Simulation summary

r2SCAN gives the polar Pca2₁ phase of Hf₀.₅Zr₀.₅O₂ with 6.25 cat.% Ge and 6.25 cat.% Ce (σ = 0, Hf₁₄Zr₁₄Ge₂Ce₂O₆₄ SQS (one configuration), monodomain, direction 1 = longest axis, direction 3 = +P defined from the fluorite structure) (remark: not checked against measurements) an effective d33,f of a film clamped by its substrate, along c of -4.85 pm/V.

PBEsol predicts that ZrO₂:Sc (Pca2₁, 12.5% cation-site substitution, 3.12% of O sites vacant for charge balance) ((001) film, +2% biaxial strain, Zr₂₈Sc₄O₆₂ SQS cell, single domain, axis 1 = long axis, axis 3 ∥ P (fluorite reference)) (remark: not checked against measurements) has a d33,f (clamped film, out-of-plane) of -4.65 pm/V.